InGaZnO4 (amorphous, low density, 5.24 g/cm³), O atom (bonded to 3 In and 1 Zn; 3.05 Å from the defect) at interstitial H (charge -1; as a hydroxyl; nearest metals Ga at 2.4 Å, Zn at 2.5 Å, Ga at 2.6 Å, Zn at 2.6 Å and Zn at 3.0 Å)
functional: HSE06 on r2SCAN geometries
remark: such values missed their lab check; a learned potential made the glass; metals trap two of the electrons, and in HSE06 such forms are almost never as stable as charge +1; includes a lasting rearrangement of the glass
quadrupole coupling C_Q of ¹⁷O: 1.70 MHz

α-quartz SiO2 [P3221], Al on Si's site next to F on O's site, charge +1, spin 1/2, about C1 symmetry, nucleus: O with 2 Si at 1.60 to 1.62 Å, 5.03 Å from the atom with the most spin
functional: DD-PBE0 on HSE06 geometries
remark: HSE06, which gave the structure, may spread the hole too far
isotropic ¹⁷O hyperfine coupling a: -3.51 MHz
axial ¹⁷O hyperfine coupling b (A∥ = a + 2b): -1.69 MHz
quadrupole coupling eQVzz/h of ¹⁷O: -5.41 MHz
net spin on the atom (in its Voronoi cell): 0.008 electrons